Within r²SCAN, VPt8 (I4/mmm) is found to have a formation energy of -0.29 eV/atom.
ZnTiNb2O8 (Cm) was studied in r²SCAN, where its density equals 5.26 g/cm³, its energy above competing phases equals 37 meV/atom and its cohesive energy equals 6.26 eV/atom.
Within r²SCAN, ZrTaN (P4/nmm) is found to have a bulk modulus of 225 GPa.
BeSiAsP (Cc) was studied in HSE06, where its computed least direct gap equals 1.69 eV, its computed band gap with spin-orbit coupling equals 1.64 eV, its density equals 3.36 g/cm³ and its energy above competing phases equals 4 meV/atom.
Co6Pd5 (P-1) (no spin) was studied in r²SCAN, where its volume equals 12.3 Å³/atom.
Mg2ZnP2 (P3m1) was studied in HSE06, where its computed least direct gap equals 2.24 eV.
Within r²SCAN, a TmWC2(001) slab (Pnma) is found to have a work function of 4.63 eV.
Ta6Nb3Te2S3 (P2_1/m) was studied in HSE06, where its computed band gap equals 0.00 eV.
Within r²SCAN, Sb(BF4)F4 (P2_1/c) is found to have a bulk modulus of 7 GPa.
Within r²SCAN, the (11-22) surface of ZrPtGa (P-62c) is found to have a surface energy of 1.71 J/m2.
Within r²SCAN, Zn3(AsO4)(BO3) (Pna2_1) is found to have a volume of 11.0 Å³/atom.
Within r²SCAN, a MgTaN2(001) slab (I4_1/amd) is found to have an adsorption energy of F by r2SCAN of -2.023 eV.
Within r2SCAN+rVV10, V_Te^{0} in CsSnSbTe3 (P3m1) is found to have a change of the net moment by a vacancy of 0.00 μB.
Within PBEsol, at the ground state's structure, Ca3Ga2Si3O12 garnet is found to have an estimated depth of Ce³⁺'s 5d level below the conduction band of 0.75 eV.
a La16CoO16Se3S8(100) slab (Cm) was studied in r²SCAN, where its surface energy equals 0.61 J/m2.
Within r²SCAN, spinel CdAl2O4 (Fd-3m) is found to have a shear modulus of 72 GPa and a Young's modulus of 192 GPa.
Within r2SCAN+rVV10, a Sc6Bi5Te(10-1) slab (C2/m) is found to have a work function of 3.91 eV.
BaAg2O2 (I4_1/amd) was studied in HSE06, where its computed least direct gap equals 3.07 eV.
Within r²SCAN, cubic ZrO2 is found to have a net magnetic moment of 0.00 μB/atom.
Within r²SCAN, Mg7In8ReF40 (P-1) is found to have a bulk modulus of 81 GPa.
Y2GeI2 (R-3m) was studied in HSE06+D3, where its computed band gap equals 0.47 eV.
Ba3As4 (Fdd2) was studied in r2SCAN+rVV10, where its density equals 5.16 g/cm³, its energy above competing phases equals -26 meV/atom and its cohesive energy equals 3.91 eV/atom.
Ca2MnO4 (I4/mmm) was studied in r²SCAN, where its volume equals 11.4 Å³/atom.
GaSnO(BO3) (Pnma) was studied in r²SCAN, where its formation energy equals -2.09 eV/atom.